DFT results

Formula  Space group  Method  Remark  Result
CaIr$_3$GaGe  P-6m2  r2SCAN  -  formation energy from the elements -0.55 eV per atom
AuBr  P42/ncm  r2SCAN+rVV10  -  calculated energy band gap 1.80 eV
CsAcMgTe$_3$  Cmcm  r2SCAN  -  calculated energy band gap 2.47 eV
BaPtPb$_3$  I4mm  r2SCAN  -  calculated energy band gap 0.00 eV
LiGdW$_2$O$_8$  P2/c  r2SCAN+U  the magnetic order is undecided  maximum local moment m$_{max}$ 6.85 Bohr magnetons; magnetic polarization J 0.00 T; FM stabilisation energy against the most favourable competing order 0.0 meV per magnetic atom
Li2SrCaF6  R3  HSE06  -  calculated energy band gap 9.43 eV
KMo2As2  I4/mmm  r2SCAN  -  formation energy from the elements -0.39 eV per atom
Ba$_3$(BO$_3$)P  P6$_3$/mmc  PBE  -  formation energy from the elements -2.27 eV per atom